First-principles data

* Co3Ag2Al (space group C2/m), (100) surface, 16.2 Å film: SOGGA maximum atom-resolved spin moment 1.713 μB